First-principles data

- film of rock-salt LuN (100) on cubic YN (100): r2SCAN+rVV10 interfacial work of separation 3.00 J m-2, smallest cross-interface atomic separation 2.36 Å, interfacial dipole shift 0.526 eV
- Fm-3m Au(110) on Fm-3m SrF2(110): r2SCAN+rVV10 smallest cross-interface atomic separation 2.58 Å, interfacial dipole shift 1.59 eV
- trigonal Si₃N₄ (101̄0) with a cubic MgSe (100) overlayer: r2SCAN+rVV10 with HSE06 band edges valence-band offset (MgSe minus Si₃N₄) 1.61 eV, conduction-band offset (MgSe minus Si₃N₄) -2.00 eV
- P-4m2 Si3Ge(112) [diamond structure (110)] on Cc Cu2SnS3(010): r2SCAN+rVV10 with HSE06 band edges valence-band offset (Si₃Ge minus Cu₂SnS₃) 0.197 eV, conduction-band offset (Si₃Ge minus Cu₂SnS₃) 0.420 eV